- Ti(N(CH3)2)2Cl2 adsorbed on Al-terminated Al3Ti(110) precovered with 17.1 H per nm², slab area 1.4 × 10⁻¹⁴ cm² per cell: rev-vdW-DF2 (remark: this method missed its lab check on clean surfaces; the layer rearranges into a higher form than its reference, and a lower one may exist; the search may have missed a lower arrangement of the layer) energy of adsorption (negative = exothermic) -1.33 eV, adsorption energy penalty vs. the clean surface (positive = weaker binding) 0.84 eV
- α-cristobalite SiO2(101) with 4.9 single silanols per nm², band of the wag of CH2 bonded to C and Zn (mixed with the rock of CH3 bonded to C; one mode per cell) at the reacting site after the step O-SiMe3* + ZnEt2 → O-ZnEt* + SiMe3Et (earlier: SiMe3(NMe2) binds at O-H and loses NMe2 as HNMe2), 1.6 nm² cell: r2SCAN+rVV10 (remark: the product may have lower forms) participation of the named motion in the band 53 %
- pristine monoclinic HfO2(001), surface O atom (bonded to 4 Hf; 2.7 Å below the adsorbate-free surface's top heavy atom) beside reacted XeF2 (split into Xe (on Hf) and 2 × F (on Hf)), adsorbate coverage of 0.95 per nm²: PBEsol ΔSCF on r2SCAN+rVV10 geometries (remark: its lab check passed, but had no case like this; the surface is metastable, as it has a lower form; other products may be lower) O 1s core-level binding energy (CLBE, from the surface's pre-adsorption vacuum level, aligned to one measured peak) 536.23 eV, O 1s CLS relative to the substrate component 0.04 eV
- the reaction AlH(CH3)2* → Al(CH3)2* + H* on Al/Sc-terminated Al3Sc(111) precovered with 2.5 acac per nm², 2.03 nm² cell, acac: acetylacetonate: RPBE//rev-vdW-DF2 (remark: this method puts whole depositions too far uphill) reaction energy relative to isolated adsorbed species, without coadsorbate interactions -0.68 eV
- free-standing (001) slab of polar orthorhombic (Pca21) Hf0.5Zr0.5O2 with 6 cation layers, polar axis ∥ c, Hf–Zr alternating planes, 1×2 cell, 2(OH⁻ on +P face + H⁺ on −P face), 2 Y on Hf and 1 V_O per 53 Å² cell, dopants at the +P surface, in its outermost cation layer: r2SCAN+rVV10 (remark: not checked against measurements; includes a lasting rearrangement of the host) mean doping-induced bond-vector change in cation layer 1 from the positive polar face 0.52 Å, mean doping-induced bond-vector change in cation layer 2 from the positive polar face 0.21 Å, mean doping-induced bond-vector change in cation layer 3 from the positive polar face 0.06 Å, mean doping-induced bond-vector change in cation layer 4 from the positive polar face 0.02 Å, mean doping-induced bond-vector change in cation layer 5 from the positive polar face 0.01 Å, mean doping-induced bond-vector change in cation layer 6 from the positive polar face 0.00 Å
- Al4Sb3As (P-43m), N on Sb's site, an ordered alloy: r2SCAN+rVV10 with HSE06 band edges sole stable charge state 0.00 e
- aqueous reaction Si(OH)3-OH + H3PO4 (Si-O bond cleavage), associative path, 1 extra explicit water, 1 M etchant: ωB97M-V/SMD//B3LYP-D4 (remark: this method missed its lab check) electronic energy change on forming the reactant complex from the isolated reactants -48.5 kJ mol⁻¹, electronic energy of TS1 (Si–O bond formation and H transfer) relative to the separated reactants -10.1 kJ mol⁻¹, electronic energy of INT1 (adduct) relative to the isolated reactants -13.5 kJ mol⁻¹, electronic energy of the second transition state (hydrogen transfer) with respect to the isolated reactants -7.7 kJ mol⁻¹, electronic energy change on forming the second intermediate (an adduct) from the isolated reactants -32.8 kJ mol⁻¹, TS3 electronic energy (Si-O bond breaks, vs. free reactants) -27.1 kJ mol⁻¹
- O loss from CO2* to give CO* and O* on the Si-terminated (112) facet of tetragonal-phase WSi2 already covered by 12.9 O adatoms per nm², slab area 1.24 × 10⁻¹⁴ cm² per cell: RPBE//rev-vdW-DF2 (remark: not checked against measurements; the surface itself rearranges; the layer rearranges into a higher form than its reference, and a lower one may exist; may include a further rebuilding of the surface) reaction energy relative to isolated adsorbed species, without coadsorbate interactions -0.50 eV
- Mo (Im-3m), Ru-N pair (Ru on Mo's site and interstitial N), 108-site supercell, 3.55 Å apart, sharing 2 host neighbours, N beside 6 Mo: RPBE on rescaled r2SCAN geometries (remark: not checked against measurements; the interaction reaches far, so further shells and periodic images may matter) binding energy (positive for attraction) 0.079 eV
- amorphous indium gallium oxide with an atomic In:Ga ratio of 1:1, In atom (bonded to 6 O; 2.65 Å from the defect) at interstitial H (charge +1; as a hydroxyl; nearest metals Ga at 2.5 Å, In at 2.7 Å, In at 2.7 Å, Ga at 2.8 Å and In at 3.1 Å): r²SCAN (remark: such values missed their lab check, which had only other elements; a learned potential made the glass) ¹¹⁵In quadrupolar coupling constant C_Q 201 MHz, EFG tensor asymmetry 0.79
- NbSi2 (P6222, hexagonal), Fe-for-Si substitution: PBEsol on r2SCAN geometries (remark: not checked against measurements) Fe impurity formation energy, referenced to bulk Fe and bulk Si 1.76 eV
- wurtzite AlN, Sc–Y defect pair (Sc_{Al}–Y_{Al}), charge -1, spin 1/2, about C1 symmetry, nucleus: N with 4 Al at 1.87 to 1.93 Å, 3.62 Å from the atom with the most spin: PBEsol on HSE06 geometries (remark: the sign means little, as η is near 1) ¹⁴N quadrupole coupling constant e²qQ/h 0.14 MHz
- fluorine at the coincidence-lattice interface of copper (111) with the nitrogen-terminated (0001) face of WC-type TaN, substituting for Cu 2.9 Å from the interface plane, one solute atom per 0.66 nm², matched at 4:3 surface cells, rotated by 30°, TaN strained by -0.6% and -0.6%: r²SCAN (remark: not checked against measurements; an idealized interface, with no sites tried inside the TaN) segregation energy ΔE_seg from a bulk Cu substitutional site (negative if bound) 0.06 eV
- three-coordinated Si dangling-bond site (all three neighbours O) near the interface of SiO2 on a Si(001) substrate, interface model 3, 3.6 Å into the amorphous SiO2 from interface 2, total charge 0, reaction: Si-H + NH3 → Si-NH2 + H2: RPBE (remark: one path at one site in one model; the reactants have a lower arrangement; not checked against measurements) activation energy of the forward reaction 1.21 eV
- amorphous In-Zn oxide (In:Zn = 1:5), O atom (bonded to 4 Zn; 1.89 Å from the defect) at an O vacancy (charge +2; the missing O was bonded to 4 Zn; nearest metals Zn at 1.7 Å, Zn at 2.4 Å, Zn at 2.7 Å, Zn at 2.9 Å and In at 3.1 Å): HSE06 on r2SCAN geometries (remark: such values missed their lab check; a learned potential made the glass; includes a lasting rearrangement of the glass) C_Q(¹⁷O) 3.25 MHz
- amorphous gallium zinc oxide with an atomic Ga:Zn ratio of 1:1, O atom (bonded to 2 Ga and 2 Zn at 1.88 to 2.03 Å), quenched sample no. 3, free of defects: LAK on r2SCAN geometries (remark: such values missed their lab check; a learned potential made the glass) C_Q(¹⁷O) 1.39 MHz
- (2×1)-reconstructed Si(100) surface with one Si–NH2 and one Si–H per dimer, all Si–NH2 on the same side of the row, Si atom (in ClH2Si; bonded to 2 H and Cl, and to N of the surface) of the adsorbed product of the step N-H* + SiH2Cl2 → N-SiH2Cl* + HCl, adsorbate coverage of 0.85 per nm²: HSE06 ΔSCF on r2SCAN+rVV10 geometries (remark: not checked against measurements; the product may have lower forms) Si 2p3/2 binding energy minus that of Si coordinated by 2 H and 2 Cl in gas-phase SiH2Cl2 -2.85 eV
- Al(C2H5)3 adsorbed on Al/Ni-terminated NiAl(110) precovered with 2.4 acac per nm², 1.64 nm² cell, acac: acetylacetonate: RPBE//rev-vdW-DF2 (remark: the same calculation in rev-vdW-DF2 missed its lab check on clean surfaces) energy of adsorption (negative = exothermic) 2.69 eV
- additional indium atom in the amorphous W64B20N16 matrix, inserted into the largest voids, then relaxed, average over sites: RPBE on r2SCAN geometries (remark: the same calculation in r2SCAN missed its lab check; a learned potential made the glass; other atoms move most in some hops; some hops don't start from their lowest state; single hops understate the barrier to diffusion) lowest single-hop migration barrier 2.26 eV, E_sol(TS) of the lowest-barrier hop, ref. bulk In 4.69 eV
- the reaction SiHCl3* → SiHCl2* + Cl* on Si-terminated CoSi2(111) precovered with 1.3 iPr-amd per nm², 1.49 nm² cell, iPr-amd: N,N'-diisopropylacetamidinate: optB88-vdW//rev-vdW-DF2 (remark: not checked against measurements) reaction energy relative to isolated adsorbed species, without coadsorbate interactions -0.89 eV
- MgZnO2 (Pmc21) with Ge on 12.5% of the Zn sites (2.6×10²¹ cm⁻³), ordered alloy, periodic array of neutral dopants, at the undoped r2SCAN lattice, site symmetry m: r²SCAN (remark: not checked against measurements; the host is distorted throughout the cell; another form is close in energy, and other methods may prefer it) average bond length around Ge 2.170 Å, shortest bond length around Ge 1.929 Å, d_max(Ge–NN) 2.881 Å, deviation of the germanium position from the ideal site 0.06 Å, average first-shell distance around the replaced atom in the undoped lattice 1.982 Å, average relative change in lattice parameter for an unconstrained cell 0.434 %
- CF3CFCHCH2⁺ + F + 2e⁻ channel in electron ionization of gas-phase C2F5CH=CH2, parent molecule: 3,3,4,4,4-pentafluoro-1-butene: CCSD(T)//ωB97X-D3(BJ) minimum energy thermochemically required for the reaction at 0 K 12.98 eV
- wurtzite GaN, As–Mn defect pair (As_{N}–Mn_{Ga}), charge +2, spin 1, about C3v symmetry, nucleus: Ga with 3 N at 1.92 Å and 1 As at 2.32 Å, 3.8 Å from the atom with the most spin, mean of 3 alike: r2SCAN on HSE06 geometries ⁶⁹Ga quadrupole coupling constant 23.1 MHz, Voronoi spin population of the atom 0.007 electrons
- C (Fd-3m, cubic), Mg–N defect pair (Mg_{C}–N_{C}), charge +1, spin 1, about C3v symmetry, nucleus: C with 4 C at 1.49 to 1.56 Å, 1.49 Å from the atom with the most spin, mean of 6 alike: DD-PBE0 on HSE06 geometries ¹³C isotropic hyperfine parameter a_iso -6.28 MHz, dipolar ¹³C hyperfine coupling constant T (A∥ = a_iso + 2T) 1.36 MHz, Voronoi spin population of the atom 0.012 electrons